{"compound": "C₁₉H₁₄FNO₂", "space_group": "P1̄, triclinic", "method": "HSE06", "computed band gap [eV]": 3.3}